First-principles data

r²SCAN+rVV10 gives TiN(111), with a full layer of O in the places of the next N, after adsorbing 9.7 F per nm² (A = 0.93 nm² per surface cell) (remark: a rebuilt layer, which a real surface needn't reach) a number of broken back bonds per cell of 15.
r²SCAN+rVV10 gives SiO2(101) (α-cristobalite, starting termination 4.9 F/nm², then O → 2 F at 2.5 sites/nm²) (A = 1.63 nm² per surface cell) a number of broken back bonds per cell of 0.0.
r²SCAN+rVV10 predicts that W(110) + 10.6 O/nm² (adsorbed on the bare surface) (A = 0.85 nm² per surface cell) has a number of broken back bonds per cell of 0.0.
r²SCAN+rVV10 predicts that HCl-adsorbed β-Si3N4(10-10) (3.0 molecules/nm², initially bare) (A = 1.32 nm² per surface cell) (remark: a rebuilt layer, which a real surface needn't reach) has a number of broken back bonds per cell of 3.
r²SCAN+rVV10 predicts that AlN(10-10), with one F on each top Al and one H on each top N, after replacing 2.2 N per nm² by 3 F each (A = 0.93 nm² per surface cell) (remark: a rebuilt layer, which a real surface needn't reach) has a number of broken back bonds per cell of 1.
r²SCAN+rVV10 gives the (2×1)-reconstructed Si0.5Ge0.5(100) surface with every dimer atom capped by a single H, after adsorbing 3.3 × 10¹⁴ O atoms/cm² (A = 1.23 nm² per surface cell) (remark: a rebuilt layer, which a real surface needn't reach; one random arrangement of the alloy) a number of broken back bonds per cell of 4.
r²SCAN+rVV10 gives initially bare bixbyite In2O3(111), after replacing 6.8 O per nm² by 2 Br each (1.78 nm² cell) (remark: a rebuilt layer, which a real surface needn't reach) a number of broken back bonds per cell of 4.
r²SCAN+rVV10 predicts that 4H-SiC(0001), with one OH on each top Si atom, after replacing 1.0 OH per nm² by Cl (0.98 nm² cell) (remark: on the hexagonally stacked one of this polytype's two terraces; the starting surface has a lower form) has a number of broken back bonds per cell of 0.0.
r²SCAN+rVV10 gives initially bare Ru(0001), after adsorbing 5.3 N per nm² (0.76 nm² cell) a number of broken back bonds per cell of 0.0.
r²SCAN+rVV10 gives initially bare MgO(100), after replacing 11.4 O per nm² by 2 F each (A = 1.41 nm² per surface cell) (remark: a rebuilt layer, which a real surface needn't reach; the slab may be too thin) a number of broken back bonds per cell of 12.
r²SCAN+rVV10 gives initially bare NiAl(110), after adsorbing 17.3 Br per nm² (0.92 nm² cell) (remark: a rebuilt layer, which a real surface needn't reach) a number of broken back bonds per cell of 30.
r²SCAN+rVV10 gives Al(111) + 14.5 F/nm² (adsorbed on the bare surface) (A = 0.83 nm² per surface cell) (remark: a rebuilt layer, which a real surface needn't reach) a number of broken back bonds per cell of 23.
r²SCAN+rVV10 predicts that the hydroxylated anatase TiO2(001) surface bearing 4.7 terminal OH/nm², after 3.1 OH/nm² were substituted by Br (A = 1.28 nm² per surface cell) has a number of broken back bonds per cell of 0.0.
r²SCAN+rVV10 gives GaN(0001) after 3.8 HCl per nm² adsorb on a surface having three Ga–OH and one Ga–H2O per four top-layer Ga atoms (A = 1.05 nm² per surface cell) (remark: a rebuilt layer, which a real surface needn't reach; the polar slab has an unscreened field; the starting surface has a lower form) a number of broken back bonds per cell of 3.
r²SCAN+rVV10 gives a rearranged form of bare C54-TiSi2(001), after adsorbing 3.8 Cl per nm² (A = 1.57 nm² per surface cell) (remark: a rebuilt layer, which a real surface needn't reach) a number of broken back bonds per cell of 13.
r²SCAN+rVV10 gives initially bare wurtzite ZnO(10-10) after substitution of 8.9 O/nm² by S (A = 1.34 nm² per surface cell) (remark: a rebuilt layer, which a real surface needn't reach) a number of broken back bonds per cell of 1.